Q: What does r²SCAN give for barium platinate [No. 182]?
A: The calculated band gap is 2.37 eV.

Task: estimate the LDA result for ordered CdSe<sub>0.5</sub>Te<sub>0.5</sub> [P4/nmm].
Answer: density of states within about 0.2 eV of the Fermi level 0.400 states/eV per atom

Task: estimate the GGA-PBEsol result for In<sub>3</sub>TiSn<sub>2</sub>O<sub>6</sub> [C2/c].
Answer: calculated band gap 0.00 eV

Q: What does SevenNet-0 (machine-learned potential) give for Ca<sub>2</sub>Au<sub>2</sub>Cu<sub>3</sub> [C2/m] (under uniaxial strain of +2.4% in the [001] direction)?
A: The volume is 19.5 Å³/atom.

Q: What does r²SCAN give for Li<sub>2</sub>AgAuP<sub>4</sub> [P1]?
A: The volume is 18.0 Å³/atom.

Q: What does evGW0@r2SCAN give for SO<sub>2</sub> [Aea2] (external pressure of 1 GPa)?
A: The calculated smallest direct gap is 7.707 eV.

Task: estimate the r²SCAN result for LuV<sub>2</sub> [P6/mmm].
Answer: elastic constant C13 68.36 GPa, elastic constant C33 170.1 GPa, elastic constant C44 42.16 GPa, Poisson's ratio (Hill average) 0.312, longitudinal speed of sound in a polycrystal 4.511 km/s and transverse speed of sound in a polycrystal 2.358 km/s

Task: estimate the r²SCAN result for Pd<sub>4</sub>AuCuSn<sub>4</sub> [Pm].
Answer: bulk modulus 118 GPa

Task: estimate the rVV10 result for C<sub>12</sub>H<sub>12</sub>Br<sub>2</sub>Cl<sub>2</sub>CuN<sub>2</sub> [P-1] (-1.5% (001) biaxial strain).
Answer: largest spin moment on one atom 0.477 μB

Q: What does MACE-MPA-0 (machine-learned potential) give for Ti3Si5C8 [P3m1] (-1% biaxial strain in the (11-20) plane)?
A: The energy relative to the unstrained cell is 2.169 meV/atom and the mean in-plane stress, positive in tension is -3.027 GPa.

Task: estimate the r²SCAN result for PbBrCl [Cmmm] (constrained to the CaBrCl lattice).
Answer: hole mass (harmonic mean over directions) 0.780 m_e

Task: estimate the SCAN result for HgTi<sub>2</sub>C [R-3m] (remark: doubtful: it includes the strain energy of another functional's geometry).
Answer: energy of formation -0.76 eV/atom

Task: estimate the LDA result for YNiAl<sub>3</sub> [Pnma] (+1.5% [010] uniaxial strain, lateral dimensions fixed).
Answer: calculated band gap 0.00 eV

Q: What does WC give for ScPt<sub>2</sub>Cd [P4/mmm]?
A: The volume is 16.8 Å³/atom.

Q: What does LDA give for BaIr<sub>2</sub>BAs [I4mm] (under +3.6% shear between [110] and [001])?
A: The density of states within about 0.2 eV of the Fermi level is 0.278 states/eV per atom, the energy relative to the unstrained cell is 3.796 meV/atom and the shear stress is 1.827 GPa.

Q: What does optB88-vdW give for RuNiSi [P4/nmm] (constrained to the PtNiSi lattice)?
A: The net moment is 0.25 μB/atom.

Q: What does r²SCAN give for TaTiCo2 [Pmmm] (Pmmm order)?
A: The lattice constant a is 3.038 Å, the lattice constant b is 4.297 Å, the lattice constant c is 12.83 Å, the density is 10.31 g/cm³ and the mean distance to the nearest neighbour is 2.605 Å.

Q: What does LDA give for ZnAl<sub>2</sub>SnN<sub>4</sub> [Pm]?
A: The hole mass (harmonic mean over directions) is 0.621 m_e.

Task: estimate the HSE06+D3 result for La2GeBr2 [P-3m1] (+3.38% shear strain between [1-100] and [11-20]).
Answer: calculated smallest direct gap 0.722 eV, hole mass (harmonic mean over directions) 0.776 m_e, energy relative to the unstrained cell 2.916 meV/atom and shear stress 0.816 GPa

Q: What does PBEsol+DMFT give for MnIrZn<sub>4</sub> [C2/m] (+1.5% [100] uniaxial strain, lateral dimensions fixed)?
A: The largest lasting moment of a d shell in the paramagnet is 3.358 μB and the largest instantaneous moment of a d shell is 3.503 μB.

Q: What does r²SCAN give for InSb [Cmcm] (under biaxial strain of +1% in the (010) plane, other dimensions fixed)?
A: The mean distance to the nearest neighbour is 2.975 Å, the shortest distance from Sb to its first shell of neighbours is 2.859 Å and the longest distance from Sb to its first shell of neighbours is 4.130 Å.

Task: estimate the SevenNet-l3i5 (machine-learned potential) result for Ca<sub>6</sub>SiGe<sub>5</sub> [C2].
Answer: shear modulus (Hill average) 24.93 GPa, Young's modulus (Hill average) 62.65 GPa, Poisson's ratio (Hill average) 0.257, longitudinal speed of sound in a polycrystal 4.653 km/s, transverse speed of sound in a polycrystal 2.662 km/s and elastic Debye temperature 301.8 K

Task: estimate the r2SCAN+rVV10 result for URuB<sub>4</sub> [Cmmm] (+3% [001] uniaxial strain, lateral dimensions fixed).
Answer: density of states within about 0.4 eV of the Fermi level 0.878 states/eV per atom, energy relative to the unstrained cell 12.11 meV/atom and uniaxial stress, positive in tension 12.33 GPa

Q: What does r2SCAN+D3(BJ) give for Ti<sub>3</sub>Se<sub>4</sub>Te<sub>2</sub> [C2/m]?
A: The density of states within about 0.2 eV of the Fermi level is 0.308 states/eV per atom.

Q: What does GGA-PBEsol give for Hg<sub>7</sub>Se<sub>6</sub>Te [R3m] (external pressure of 1.5 GPa)?
A: The calculated band gap is 0.00 eV.

Task: estimate the HSE result for Rb<sub>2</sub>LaYO<sub>4</sub> [P2/m].
Answer: onset of strong absorption (10 per μm) 5.617 eV, reflectance at 589 nm 8.654 %, refractive index at 589 nm 1.834, extinction coefficient at 589 nm 0.000, refractive index at 193 nm 2.196 and extinction coefficient at 193 nm 0.319

Task: estimate the GGA-PBEsol result for pre-perovskite PbTiO3 [I4/m] (at 15 GPa).
Answer: mean electron mass 0.97 m_e

Q: What does r²SCAN give for VZrS<sub>4</sub> [I-4]?
A: The volume is 27.0 Å³/atom.

Task: estimate the AM05 result for BaBiLiSSe<sub>2</sub> [Cmcm].
Answer: hole mass (harmonic mean over directions) 0.368 m_e

Q: What does HSE give for WZnAl<sub>2</sub> [I-4m2] (remark: doubtful: it includes the strain energy of another functional's geometry)?
A: The energy relative to the I4/mmm structure is 29.94 meV/atom.

Q: What does PBEsol+DMFT give for MnFe<sub>14</sub>Al [Cmmm]?
A: The largest lasting moment of a d shell in the paramagnet is 2.409 μB and the largest instantaneous moment of a d shell is 2.907 μB.

Task: estimate the LDA+U result for Pb<sub>2</sub>FeTaO<sub>6</sub> [Pmm2] (remark: not the ground state).
Answer: net moment 0.50 μB/atom